BiSbSeTe2 (space group No. 11) | MACE-MPA-0+D3(BJ) (machine-learned potential) | B0: 34 GPa
Zn2GeSiN4 (space group No. 7) | MACE-MPA-0 (machine-learned potential) | B0: 180 GPa
Na4ZrSnSe6 (space group No. 1) | MACE-MPA-0 (machine-learned potential) | B0: 21 GPa
Ba3Sr3P4O16 (space group No. 12) | SevenNet-0+D3(BJ) (machine-learned potential) | B0: 78 GPa